Computed values

Hf₂Zr₃Ni₂ (C2/m, No. 12) was studied in r²SCAN, where its mean Bader basin volume (Hf) equals 19.7 Å³, its mean Bader basin volume (Zr) equals 18.2 Å³ and its mean Bader basin volume (Ni) equals 20.6 Å³.
K₂CdBiH (P2₁/m, No. 11) was studied in r2SCAN+rVV10, where its mean Bader basin volume (K) equals 24.2 Å³, its mean Bader basin volume (Cd) equals 25.9 Å³, its mean Bader basin volume (Bi) equals 53.5 Å³ and its mean Bader basin volume (H) equals 18.5 Å³.
Within r²SCAN, Ba₂LaCu₅S₆ (C2/m, No. 12) is found to have a mean Bader basin volume (Ba) of 25.8 Å³, a mean Bader basin volume (La) of 20.2 Å³, a mean Bader basin volume (Cu) of 13.4 Å³ and a mean Bader basin volume (S) of 25.6 Å³.
Th₂Ge (I4/mcm, No. 140) was studied in r²SCAN, where its mean Bader basin volume (Th) equals 29.5 Å³ and its mean Bader basin volume (Ge) equals 25.0 Å³.
Within r²SCAN, Pd₂AuZn₆ (P6̄2m, No. 189) is found to have a mean Bader basin volume (Pd) of 17.7 Å³, a mean Bader basin volume (Au) of 20.1 Å³ and a mean Bader basin volume (Zn) of 12.8 Å³.
BaPdAs₂ (Cmcm, No. 63) was studied in r²SCAN, where its mean Bader basin volume (Ba) equals 25.8 Å³, its mean Bader basin volume (Pd) equals 19.8 Å³ and its mean Bader basin volume (As) equals 24.5 Å³.
NiCr₁₁S₁₆ (C2/m, No. 12) was studied in r²SCAN, where its mean Bader basin volume (Ni) equals 10.5 Å³, its mean Bader basin volume (Cr) equals 9.7 Å³ and its mean Bader basin volume (S) equals 21.7 Å³.
Within r²SCAN, YN (P6₃/mmc, No. 194) is found to have a mean Bader basin volume (Y) of 14.4 Å³ and a mean Bader basin volume (N) of 19.9 Å³.
Ag₃Au₃Zn₂ (Cmcm, No. 63) was studied in r²SCAN, where its mean Bader basin volume (Ag) equals 17.2 Å³, its mean Bader basin volume (Au) equals 20.8 Å³ and its mean Bader basin volume (Zn) equals 12.8 Å³.
Mn₂SnV₃(PO₄)₆ (P1, No. 1) was studied in r2SCAN+U, where its mean Bader basin volume (Mn) equals 11.7 Å³, its mean Bader basin volume (Sn) equals 9.6 Å³, its mean Bader basin volume (V) equals 7.5 Å³, its mean Bader basin volume (P) equals 2.8 Å³ and its mean Bader basin volume (O) equals 15.4 Å³.
Within r2SCAN+rVV10, NaAgZrCl₆ (P3̄1c, No. 163) is found to have a mean Bader basin volume (Na) of 9.3 Å³, a mean Bader basin volume (Ag) of 19.4 Å³, a mean Bader basin volume (Zr) of 11.6 Å³ and a mean Bader basin volume (Cl) of 31.0 Å³.
MoNi14Pt (Amm2) was studied in r²SCAN, where its mean Bader basin volume (Mo) equals 12.4 Å³, its mean Bader basin volume (Ni) equals 10.8 Å³ and its mean Bader basin volume (Pt) equals 16.2 Å³.
Within r²SCAN, La₅Mg₂Sn (I4/mmm, No. 139) is found to have a mean Bader basin volume (La) of 31.6 Å³, a mean Bader basin volume (Mg) of 28.6 Å³ and a mean Bader basin volume (Sn) of 43.8 Å³.
Within r2SCAN+U, MnIn₂F₆ (P1̄, No. 2) is found to have a mean Bader basin volume (Mn) of 10.2 Å³, a mean Bader basin volume (In) of 15.9 Å³ and a mean Bader basin volume (F) of 13.8 Å³.
Within r²SCAN, NbV5Fe6 (Cmmm) is found to have a mean Bader basin volume (Nb) of 14.4 Å³, a mean Bader basin volume (V) of 10.8 Å³ and a mean Bader basin volume (Fe) of 14.7 Å³.
MnFe₂SnC (C2/m, No. 12) was studied in r²SCAN, where its mean Bader basin volume (Mn) equals 10.8 Å³, its mean Bader basin volume (Fe) equals 11.2 Å³, its mean Bader basin volume (Sn) equals 20.0 Å³ and its mean Bader basin volume (C) equals 10.0 Å³.
Within r2SCAN+U+rVV10, RbCuFe₂Cl₈ (C2/m, No. 12) is found to have a mean Bader basin volume (Rb) of 28.7 Å³, a mean Bader basin volume (Cu) of 11.4 Å³, a mean Bader basin volume (Fe) of 11.4 Å³ and a mean Bader basin volume (Cl) of 30.5 Å³.
Within r²SCAN, SrLa₇Cu₃ZnO₁₆ (P1, No. 1) is found to have a mean Bader basin volume (Sr) of 16.0 Å³, a mean Bader basin volume (La) of 18.0 Å³, a mean Bader basin volume (Cu) of 8.2 Å³, a mean Bader basin volume (Zn) of 7.9 Å³ and a mean Bader basin volume (O) of 12.8 Å³.
Within r²SCAN, Ta₄Nb₂Mo (P1̄, No. 2) is found to have a mean Bader basin volume (Ta) of 17.9 Å³, a mean Bader basin volume (Nb) of 16.8 Å³ and a mean Bader basin volume (Mo) of 18.4 Å³.
Within r²SCAN, Y₈BSe₃S₄ (R3̄m, No. 166) is found to have a mean Bader basin volume (Y) of 15.6 Å³, a mean Bader basin volume (B) of 25.7 Å³, a mean Bader basin volume (Se) of 30.6 Å³ and a mean Bader basin volume (S) of 28.1 Å³.
CsTiP₂S₈ (Cc, No. 9) was studied in r2SCAN+rVV10, where its mean Bader basin volume (Cs) equals 40.1 Å³, its mean Bader basin volume (Ti) equals 9.0 Å³, its mean Bader basin volume (P) equals 10.1 Å³ and its mean Bader basin volume (S) equals 30.8 Å³.
Y₃RhGa₃Si₂ (P6̄2m, No. 189) was studied in r²SCAN, where its mean Bader basin volume (Y) equals 15.4 Å³, its mean Bader basin volume (Rh) equals 22.0 Å³, its mean Bader basin volume (Ga) equals 17.7 Å³ and its mean Bader basin volume (Si) equals 25.1 Å³.
Within r²SCAN, Sr₂Ni₃PtSb₄ (P4̄m2, No. 115) is found to have a mean Bader basin volume (Sr) of 18.4 Å³, a mean Bader basin volume (Ni) of 16.3 Å³, a mean Bader basin volume (Pt) of 24.5 Å³ and a mean Bader basin volume (Sb) of 25.6 Å³.
Yb₅Ni₄Ge₁₀ (P4/mbm, No. 127) was studied in r²SCAN, where its mean Bader basin volume (Yb) equals 15.4 Å³, its mean Bader basin volume (Ni) equals 14.3 Å³ and its mean Bader basin volume (Ge) equals 20.2 Å³.